Computed values

the reaction NO* → N* + O* on Si-terminated tetragonal MoSi2(112) | RPBE//rev-vdW-DF2 (remark: the surface itself rearranges) | activation barrier relative to the adsorbed reactant: 0.15 eV
the reaction N2H4* → 2 NH2* on Ru(0001) precovered with 9.8 NH per nm², 1.02 nm² cell | RPBE//rev-vdW-DF2 (remark: the layer rearranges into a higher form than its reference, and a lower one may exist; the barrier may be too high, as the path starts above the reactants' lowest state; the reactant is unbound in this method, so this means little) | activation barrier relative to the adsorbed reactant: 0.75 eV
Al(CH3)F2* → AlF2* + CH3* on Al-terminated Al3Ti(110) | rev-vdW-DF2 (remark: this method missed its lab check; the top lies below the separated reactants or products) | activation barrier relative to the adsorbed reactant: 0.51 eV | TS energy vs. gas-phase reactant: -1.34 eV
elementary step CH2NH2* + * → CH2NH* + H* on Mo(111) | r2SCAN+rVV10//rev-vdW-DF2 (remark: the same calculation in rev-vdW-DF2 missed its lab check) | activation barrier relative to the adsorbed reactant: 0.94 eV
elementary step cyclo[C(CH2CH3)CH2CH2CH2CH]* → cyclo[C(CH2CH3)CH2CH2CHCH]* + H* on the Rh(211) surface | optB88-vdW//rev-vdW-DF2 (remark: the same calculation in rev-vdW-DF2 missed its lab check) | activation barrier relative to the adsorbed reactant: 0.38 eV | TS energy vs. gas-phase reactant: -1.66 eV
CoH(PF3)(ads) → Co(PF3)(ads) + H(ads) on CoAl(110) with mixed Al/Co termination | rev-vdW-DF2 (remark: this method missed its lab check; a ligand is bound by another atom than usual; the program warned about an electronic state) | activation barrier relative to the adsorbed reactant: 0.16 eV
SiH2Cl2* → SiH2Cl* + Cl* on the Si-terminated C54-TiSi2(111) surface | RPBE//rev-vdW-DF2 (remark: only an estimate, as no saddle converged; the reactant is unbound in this method, so this means little) | activation barrier relative to the adsorbed reactant: 0.12 eV
reaction AlH(CH3)Cl* → AlHCl* + CH3* on Al-terminated γ-TiAl(110) | r2SCAN+rVV10//rev-vdW-DF2 (remark: the same calculation in rev-vdW-DF2 missed its lab check; the slab's lower magnetic state isn't used) | activation barrier relative to the adsorbed reactant: 0.51 eV | TS energy vs. gas-phase reactant: -1.48 eV